compound; case; theory; remark; result
methylated amorphous SiO2 (a model of SiOCH), with 2.8 Si-CH3 and 1.4 OH per nm², carrying the product of O-H* + Ru(tmm)(CO)3 → O-Ru(CO)3(tmm·H)*; reaction Ru(CO)3(tmm·H)* + H2 → RuH(CO)3* + tmm·H2, slab cell with a surface area of 1.45 nm²; HSE06-D3(BJ)//r²SCAN+rVV10; "not checked against measurements; one patch of a glass that a learned potential made; the precursor's own reaction is doubtful; the slab may have a lower form"; "transition-state energy relative to the adsorbed state 1.17 eV; transition-state energy referenced to the reactants at infinite separation 1.08 eV; reaction energy to the adsorbed products, relative to the separated reactants -0.79 eV; ΔE_rxn (separated reactants → separated products) 0.58 eV; annealed-surface reaction energy, separated reactants to separated products 0.42 eV; desorption energy of the gaseous by-product 1.38 eV"
Si(100)-2×1:H, with a single H on every dimer atom; reaction Si-H* + RuCpEt(CO)2 → Si-RuEt(CO)2* + CpH (RuCpEt(CO)2 = dicarbonyl(cyclopentadienyl)(ethyl)ruthenium), slab cell with a surface area of 1.18 nm²; r²SCAN+rVV10; this method missed its lab check on barriers; "transition-state energy relative to the adsorbed state 1.85 eV; transition-state energy referenced to the reactants at infinite separation 1.33 eV"
β-Si3N4(0001) with mixed OH/NH termination (6.0 and 6.0 groups per nm², respectively); reaction Ru(dmbd)(CO)3 → Ru(dmbd)(CO)2* + CO (Ru(dmbd)(CO)3 = tricarbonyl(2,3-dimethylbutadiene)ruthenium), slab cell with a surface area of 1.50 nm²; HSE06-D3(BJ)//r²SCAN+rVV10; "r2SCAN+rVV10 missed its lab check on barriers; the slab has a lower form"; "transition-state energy relative to the adsorbed state 1.58 eV; transition-state energy referenced to the reactants at infinite separation 0.90 eV"
otherwise H-covered Si(001)-2×1, with its top two layers of Ge; reaction Cl* + H* → HCl(g) (recombinative desorption) at neighbouring atoms of two dimers in one row (Ge-Cl and Ge-H), lateral cell area of 2.36 nm²; r²SCAN+rVV10; "this method missed its lab check on barriers; the saddle may be that of another motion"; "activation energy 2.08 eV; E_a,rev (from adsorbed products) 0.01 eV; overall energy barrier including desorption (largest rise from any state to a later one) 2.42 eV"